{"compound": "gas-phase dissociative ionization e⁻ + GaMe2(OH) → GaMe(OH) + CH3⁺ + 2 e⁻", "method": "ωB97M-V//ωB97X-D3(BJ)", "remark": "not checked against measurements", "thermochemical threshold energy at 0 K [eV]": 12.91}
{"compound": "the gas-phase ion-pair formation e⁻ + InMe(SH) → InMe⁺ + SH⁻ + e⁻", "method": "B2GP-PLYP-D3(BJ)//ωB97X-D3(BJ)", "remark": "not checked against measurements", "thermochemical threshold energy at 0 K [eV]": 6.93}
{"compound": "the gas-phase dissociative ionization e⁻ + CHFClI → CFClI⁺ + H + 2 e⁻", "method": "r2SCAN-D4//ωB97X-D3(BJ)", "thermochemical threshold energy at 0 K [eV]": 11.73}
{"compound": "gas-phase dissociative electron attachment e⁻ + SnCl3(OSiMe3) → SnCl2(OSiMe3) + Cl⁻", "method": "ωB97M-V//ωB97X-D3(BJ)", "remark": "not checked against measurements", "thermochemical threshold energy at 0 K [eV]": 0.05}
{"compound": "ionizing collision of an electron with a free VH4 molecule producing VH3 + H⁺ + 2e", "method": "ωB97M-V//ωB97X-D3(BJ)", "remark": "not checked against measurements", "thermochemical threshold energy at 0 K [eV]": 15.07}
{"compound": "gas-phase dissociative ionization e⁻ + PtMe(cod) → Pt(cod)⁺ + CH3 + 2 e⁻", "system": "cod: 1,5-cyclooctadiene", "method": "r2SCAN-D4//ωB97X-D3(BJ)", "remark": "not checked against measurements", "thermochemical threshold energy at 0 K [eV]": 8.59}
{"compound": "gas-phase dissociative electron attachment e⁻ + TiCpCl3 → TiCpCl2⁻ + Cl", "method": "B2GP-PLYP-D3(BJ)//ωB97X-D3(BJ)", "remark": "not checked against measurements", "thermochemical threshold energy at 0 K [eV]": 2.51}
{"compound": "gas-phase dissociative electron attachment e⁻ + Rh(Me-amd)2 → Rh(Me-amd)⁻ + Me-amd", "system": "Me-amd: N,N'-dimethylacetamidinato", "method": "ωB97M-V//ωB97X-D3(BJ)", "remark": "not checked against measurements; a ground state's spin is unsure", "thermochemical threshold energy at 0 K [eV]": 3.60}